At the PBEsol level, TaTiSi4 (space group Amm2) (on the lattice of ZrTiSi4) shows an electron-phonon coupling constant λ of 0.711 and an electrons' mean free path at 300 K of 3.690 nm. At the r2SCAN level, cubic SrPdAg4 (space group F-43m) shows an electron-phonon coupling constant λ of 0.434 and an electrons' mean free path at 300 K of 8.691 nm. According to r2SCAN, fcc gold (under uniaxial strain of +1% in the [110] direction) has an electron-phonon coupling constant λ of 0.213 and an electrons' mean free path at 300 K of 30.29 nm. As measured, unstrained Au (Fm-3m) has an electron–phonon coupling constant of 0.13 (femtosecond pump-probe reflectivity). According to PBEsol, cubic YGa3 (space group Pm-3m) has an electron-phonon coupling constant λ of 0.667 and an electrons' mean free path at 300 K of 6.922 nm.